1. amorphous InGaZnO4 of low density (5.53 g/cm³), In atom (bonded to 5 O and 1 H; to 6 O without the defect; 1.95 Å from the defect) at an O vacancy holding one H (charge -1; as H on metal; the missing O was bonded to 2 In and 1 Zn; nearest metals In at 2.0 Å, In at 2.1 Å, Zn at 2.7 Å, Zn at 3.5 Å and In at 3.6 Å): HSE06 on r²SCAN geometries (remark: such values missed their lab check, which had only other elements; a learned potential made the glass; it may ionize in a larger cell; metals trap two of the electrons, and in HSE06 such forms are almost never as stable as charge +1) C_Q (e²qQ/h) of ¹¹⁵In 261 MHz
2. a-InGaO (In:Ga = 3:1), In atom (bonded to 6 O at 2.11 to 2.34 Å), quenched sample no. 3, free of defects: HSE06 on r²SCAN geometries (remark: such values missed their lab check, which had only other elements; a learned potential made the glass) C_Q (e²qQ/h) of ¹¹⁵In -170 MHz
3. amorphous oxide with a metal composition of In:Ga:Zn = 4:1:1, In atom (bonded to 5 O; to 6 O without the defect; 2.83 Å from the defect) at an O vacancy holding one H (charge +1; as H on metal; the missing O was bonded to 3 In and 1 Ga; nearest metals In at 2.2 Å, In at 2.3 Å, Zn at 2.8 Å, In at 2.8 Å and Ga at 3.3 Å): LAK on r²SCAN geometries (remark: such values missed their lab check, which had only other elements; a learned potential made the glass) C_Q (e²qQ/h) of ¹¹⁵In 135 MHz
4. amorphous oxide with a metal composition of In:Ga:Zn = 1:1:2, In atom (bonded to 5 O; 3.82 Å from the defect) at an O vacancy (charge 0; the missing O was bonded to 1 Ga and 2 Zn; nearest metals Ga at 1.5 Å, Zn at 1.6 Å, Zn at 1.7 Å, Zn at 3.2 Å and Ga at 3.3 Å): HSE06 on r²SCAN geometries (remark: such values missed their lab check, which had only other elements; a learned potential made the glass) C_Q (e²qQ/h) of ¹¹⁵In -293 MHz
5. amorphous oxide with a metal composition of In:Ga:Zn = 5:1:3, In atom (neighbours O at 2.04, 2.04, 2.08 and 2.08 Å; nearest metal Zn at 3.22 Å; 2.37 Å from the defect) at an O vacancy (charge +2; the missing O was bonded to 4 In; nearest metals In at 2.2 Å, In at 2.4 Å, In at 2.4 Å, In at 2.4 Å and Zn at 3.6 Å): DFT-r2SCAN (remark: such values missed their lab check, which had only other elements; a learned potential made the glass) C_Q (e²qQ/h) of ¹¹⁵In 233 MHz, quadrupolar asymmetry parameter η_Q 0.57
6. a-InZnO (In:Zn = 1:1), In atom (bonded to 6 O; to 5 O without the defect; 3.47 Å from the defect) at interstitial H (charge -1; as H on metal; nearest metals Zn at 1.7 Å, Zn at 1.8 Å, In at 2.2 Å, Zn at 3.3 Å and Zn at 3.3 Å): DFT-r2SCAN (remark: such values missed their lab check, which had only other elements; a learned potential made the glass; usually not the lowest form at this charge; includes a lasting rearrangement of the glass) C_Q (e²qQ/h) of ¹¹⁵In 217 MHz, quadrupolar asymmetry parameter η_Q 0.73
7. am-In2O3, In atom (bonded to 4 O; 3.98 Å from the defect) at an O vacancy holding two H (charge 0; as two H on metals; the missing O was bonded to 4 In; nearest metals In at 2.0 Å, In at 2.2 Å, In at 2.3 Å, In at 2.6 Å and In at 3.7 Å): LAK on r²SCAN geometries (remark: such values missed their lab check, which had only other elements; a learned potential made the glass; the sign means little, as η is near 1) C_Q (e²qQ/h) of ¹¹⁵In 89 MHz
8. amorphous In-Ga-Zn oxide (In:Ga:Zn = 10:1:1), In atom (bonded to 5 O; 2.54 Å from the defect) at interstitial H (charge +1; as a hydroxyl; nearest metals In at 2.5 Å, In at 2.7 Å, Ga at 2.7 Å, In at 2.8 Å and In at 2.9 Å): LAK on r²SCAN geometries (remark: such values missed their lab check, which had only other elements; a learned potential made the glass; includes a lasting rearrangement of the glass) C_Q (e²qQ/h) of ¹¹⁵In 260 MHz
9. amorphous In-Ga-Zn oxide (In:Ga:Zn = 3:1:2), In atom (bonded to 7 O at 2.06 to 2.45 Å), defect-free, quenched sample 1: DFT-r2SCAN (remark: such values missed their lab check, which had only other elements; a learned potential made the glass) C_Q (e²qQ/h) of ¹¹⁵In -286 MHz, quadrupolar asymmetry parameter η_Q 0.10
10. a-InZnO (In:Zn = 2:1), In atom (bonded to 4 O; 3.27 Å from the defect) at an O vacancy (charge +2; the missing O was bonded to 3 In; nearest metals In at 2.2 Å, In at 2.4 Å, In at 2.6 Å, In at 3.2 Å and Zn at 3.3 Å): DFT-r2SCAN (remark: such values missed their lab check, which had only other elements; a learned potential made the glass) C_Q (e²qQ/h) of ¹¹⁵In -237 MHz, quadrupolar asymmetry parameter η_Q 0.12
11. amorphous In-Ga-Zn oxide (In:Ga:Zn = 2:1:2), In atom (bonded to 5 O at 2.09 to 2.18 Å) (the higher in coupling of 2 such), defect-free, quenched sample 3: HSE06 on r²SCAN geometries (remark: such values missed their lab check, which had only other elements; a learned potential made the glass) C_Q (e²qQ/h) of ¹¹⁵In 309 MHz
12. amorphous In-Ga-Zn oxide (In:Ga:Zn = 5:1:6), In atom (bonded to 7 O at 2.10 to 2.59 Å), defect-free, quenched sample 2: r²SCAN with semicore states (remark: such values missed their lab check, which had only other elements; a learned potential made the glass) C_Q (e²qQ/h) of ¹¹⁵In -193 MHz
13. amorphous oxide with a metal composition of In:Ga:Zn = 2:1:1, In atom (bonded to 6 O at 2.15 to 2.23 Å), quenched sample no. 1, free of defects: DFT-r2SCAN (remark: such values missed their lab check, which had only other elements; a learned potential made the glass; the sign means little, as η is near 1) C_Q (e²qQ/h) of ¹¹⁵In -61 MHz, quadrupolar asymmetry parameter η_Q 0.94